Stillinger-Weber (force field) predicts that Cd12Se9Te2S (Cm) has a bulk modulus B of 52 GPa.
SevenNet-0 (machine-learned potential) predicts that a neutral O_i center in Hf2ReIr (Fm-3m) (32 atoms per supercell, pure elements as reference) has a formation energy E_f of -0.3 eV.
GGA-PBEsol gives the (100) surface of SiGeC2 (P-4m2) (11.0 Å film, hydrogen-capped) an electron affinity χ of 2.9 eV.
GGA-PBE predicts that the (010) face of Hf2CuAl3 (Cm) (d_slab = 8.6 Å) has a mean density of states in a window of roughly ±0.2 eV centred on E_F of 0.516 states/eV per atom.
PW91 gives the (101) face of TlSe-type TlInTe2 (d_slab = 5.4 Å) (remark: doubtful: it includes the strain energy of another functional's geometry) a surface energy γ of 0.2 J m-2.
GGA-PBE gives the (110) face of Hf3TiCN3 (P4mm) (d_slab = 4.5 Å) a surface energy γ of 1.5 J m-2.
GGA-PBE gives Au4N3BrCl2 (C2) (remark: doubtful: the cell and its end members may not have kept one structure) an alloy formation enthalpy from the C2 parent compounds Au4N3Cl3 and Au4N3Br3 of -6.922 meV/atom.
GGA-PBEsol predicts that Y3InN4 (Pmmm) has a length of lattice vector a of 3.414 Å, a lattice constant b of 4.831 Å, a unit-cell edge length c of 6.746 Å, a density ρ of 6.531 g cm⁻³, a ⟨d_NN⟩ of 2.392 Å and an average bond length from Y to its 6 closest atoms of 2.404 Å.